DFT results

Q: What does DFT-LDA give for an isolated sheet of SnSSe?
A: The calculated Eg is 0.85 eV.

Q: What does DFT (PBE) give for NiFeB [Fmmm, no. 69] (-1% (010) biaxial strain)?
A: The near-Fermi-level density of states (DOS, window half-width ≈ 0.2 eV) is 0.798 states/eV per atom, the spin polarization P close to the Fermi level is -13.94 %, the maximum atom-resolved spin moment is 1.795 μB, the E_strained − E_unstrained is 2.807 meV per atom and the average in-plane stress (tensile positive) is -4.574 GPa.

Task: estimate the PBE+D3(BJ) result for HfPtS4 [P2/m].
Answer: atomic volume 19.8 A^3/atom

Q: What does DFT (PBE) give for VTaS5 [I4mm, no. 107]?
A: The near-Fermi-level density of states (DOS, window half-width ≈ 0.2 eV) is 0.609 states/eV per atom.

Q: What does rVV10 give for ZnPbTe2 [P3m1, no. 156]?
A: The average electron effective mass is 0.29 mₑ.

Q: What does HSE06@PBE give for Al2GaBN4 [P1, no. 1] (remark: doubtful: the cells may differ in a second way, such as a distortion that only some of them made, so their differences needn't come from the stated change)?
A: The calculated Eg is 3.27 eV.

Q: What does DFT-LDA give for Al4Ni3 [C2/m, no. 12] (remark: doubtful: it includes the strain energy of another functional's geometry)?
A: The formation energy is -0.54 eV/atom.

Task: estimate the DFT (PBE) result for ScBiTi2O6 [R3].
Answer: magnetic moment 0.20 μB/atom